Task: estimate the BEEF-vdW result for tetragonal NiCo2 (I41/amd) (remark: doubtful: it includes the strain energy of another functional's geometry).
Answer: formation enthalpy 0.02 eV atom⁻¹

Task: estimate the DFT (r2SCAN) result for a (100)-oriented surface of tetragonal Zr4HfC4 (I4/m) (t_film = 11.1 Å).
Answer: work function Φ 3.14 eV

Q: What does DFT (PBEsol) give for B_{i}^{0} in hexagonal In3Ca (P63/mmc) (supercell size: 24 atoms)?
A: The density of states within about 0.4 eV of the Fermi energy is 0.476 states/eV per atom.

Task: estimate the r2SCAN+rVV10 result for Te_{W}^{0} (site 1 of 4) in rhombohedral W4TaS9Te (R3m) (supercell size: 45 atoms).
Answer: mean outward NN displacement Δr around the defect 0.190 Å and maximum host-atom displacement Δr_max 0.247 Å

Q: What does HISS give for Ag_{Pt} in hexagonal PtLaAs (P63/mmc) (sublattice concentration 1/8)?
A: The density of states within about 0.4 eV of the Fermi energy is 0.355 states/eV per atom.

Task: estimate the HSEsol+SOC result for a (100)-oriented surface of orthorhombic Pt3W (Pmmn) (t_film = 9.1 Å).
Answer: density of states within about 0.2 eV of the Fermi energy 0.473 states/eV per atom

Task: estimate the SCAN+rVV10 result for tetragonal UAsTe (P4/nmm) (remark: doubtful: it includes the strain energy of another functional's geometry).
Answer: formation enthalpy -0.59 eV atom⁻¹

Q: What does hybrid DFT (HSE06) give for S_{F} in cubic TiRb2F6 (sublattice concentration 1/24) (remark: doubtful)?
A: The theoretical max. energy gap near E_F is 2.351 eV.